Fe$_{2}$Al$_{3}$Si [Fd$\bar{3}$m], neutral missing Al atom (VAl), Al-rich growth conditions by r²SCAN (remark: ends as Fe on Al's site beside a vacancy of Fe) -> energy of formation 1.08 eV
ilmenite-type CuVO3 [R-3], neutral O vacancy, O-rich by r²SCAN -> energy of formation 3.86 eV
MgZnSe2 [R3m], neutral Se vacancy, site 3a at 0 0 0.62, Se-rich by r2SCAN+rVV10 -> energy of formation 4.00 eV
Nb$_{2}$CS MAX phase, neutral missing C atom (VC), C-rich growth conditions by r²SCAN -> energy of formation 0.96 eV